DFT results

| compound | symmetry | case | method | remark | result |
|---|---|---|---|---|---|
| hydroxylated m-ZrO2(-111) (2.3 terminal OH, 2.3 bridging OH and 2.3 H2O per nm²) | - | reaction O-H* + MgCp2 → O-Mg(C5H5)* + CpH (first ligand exchange), 1.33 nm² cell | ωB97M-V//r²SCAN+rVV10 | not checked against measurements | reaction energy (from the separated reactants to the separated products) -1.55 eV; reaction energy (from the separated reactants to the adsorbed products, before desorption) -1.84 eV; desorption energy of the gaseous product 0.29 eV |
| MoP | P-6m2 | Ni diffusion by exchange with a vacancy, on P's site, paired with a vacancy of P | DFT-r2SCAN | - | Bader charge of Ni (in the lowest state) -0.39 e; magnetic moment of Ni (in the lowest state) 0 μB; relaxation volume (in the lowest state) -5.8 Å³; shortest Ni-Mo distance (in the lowest state) 2.46 Å; shortest Ni-P distance (in the lowest state) 3.11 Å |
| rearranged, fluorinated (-111) surface of monoclinic HfO2 with fluorine on it, after adsorbing 6.1 molecules of HF per square nanometer | - | 1.31 nm² cell | r²SCAN+rVV10 | a rebuilt layer, which a real surface needn't reach | highest occupied level of the slab's upper half (relative to vacuum) -8.58 eV; lowest unoccupied level of the slab's upper half (relative to vacuum) -3.29 eV |
| gas-phase ligand exchange Ru(acac)3 + BH3 → RuH(acac)2 + BH2OC(CH3)(CHC(CH3)(O)) | - | acac: acetylacetonate | PW6B95-D3(BJ)//ωB97X-D3(BJ) | not checked against measurements | transition-state enthalpy at 298 K (relative to the separated reactants, doublet path, step 1 of 2) -29.2 kJ/mol |
| an O vacancy near the interface of Al2O3 on In-terminated InP(001) | - | 5.8 Å into the amorphous Al2O3 from interface 1, the upper cation-terminated (001) face of InP against Al2O3, total charge +1, reaction: H in the O vacancy → the vacancy + H on a nearby anion | r²SCAN + harmonic transition-state theory | one path at one site in one model; only H's modes are counted; no tunnelling; not checked against measurements | kinetic isotope effect on the forward rate, hydrogen over deuterium (at 125 °C) 1.7; kinetic isotope effect on the forward rate, hydrogen over deuterium (at 400 °C) 1.5 |
| α-quartz SiO2 | P3221 | Ge on Si's site next to a vacancy of O, net spin 1 μB at charge +1 and 0 μB at charge 0, in a metastable form at charge 0 | HISS | one charge is never the lowest (negative U); such values missed their lab check | emission width at 0 K (electron capture at charge +1) 0.68 eV; emission width at 0 K (hole capture at charge 0) 0.64 eV |
| amorphous In-Ga-Zn oxide (In:Ga:Zn = 3:1:1) | - | O atom (bonded to 2 In, 1 Ga and 1 Zn; to 1 In, 1 Ga and 1 Zn without the defect; 2.96 Å from the defect) at an O vacancy holding two H (charge +2; as one H on metal and a hydroxyl; the missing O was bonded to 4 In; nearest metals In at 2.1 Å, In at 2.5 Å, In at 2.6 Å, In at 3.1 Å and In at 3.7 Å) | HSE06 on r²SCAN geometries | such values missed their lab check; a learned potential made the glass; the sign means little, as η is near 1 | quadrupole coupling C_Q of ¹⁷O -2.79 MHz |
| unsupported 7-cation-layer slab model of the (0001) surface of α-Al2O3 (corundum, R-3c) | - | indexed on a 4.8 × 4.8 × 13.0 Å cell, 2×2 cell, bare, doped with 1 In for Al per 78 Å² cell, dopants in the outermost cation layer | r²SCAN+rVV10 | not checked against measurements | mean change on doping in the bond vectors of cation layer 7 (counted from the face near the dopants) 0.00 Å |